Simulation summary

[r²SCAN+rVV10] Bi2MoO6 in P42/mnm, Nb substituting for Mo, 1 in 4: substitution energy = -1.71 eV
[SOGGA] hexagonal ZrO, Ag_{Zr} center (6-fold site), substitution level 1/18 (remark: doubtful: it includes the strain energy of another functional's geometry): substitution energy = 4.78 eV
[rVV10] lithium niobate-type ZnGeO3, Te_{Zn} center, substitution level 1/8 (remark: doubtful: it includes the strain energy of another functional's geometry): substitution energy = 3.88 eV
[SevenNet-l3i5 (machine-learned potential)] Pt7In in Fm-3m, Ga substituting for In, 1 in 8: substitution energy = -0.26 eV
[PBEsol] GaZr3N2 in P63/mmc, C_{N} center, substitution level 1/12: substitution energy = 1.77 eV
[PBEsol] Cs4O5At in I4, F_{O} center (site 2 of 2), substitution level 1/15: substitution energy = -3.20 eV
[r²SCAN+D3(BJ)] SnPdSe3, Bi_{Se} center (next to 3 Pd) in a sheet, substitution level 1/12: substitution energy = 0.44 eV
[r²SCAN+SOC] AgAu2RhMg4 in R-3m, Sn_{Mg} center (next to 3 Ag, 4 Au, 6 Mg and 1 Rh), substitution level 1/16 (remark: doubtful: it includes the strain energy of another functional's geometry): substitution energy = 0.70 eV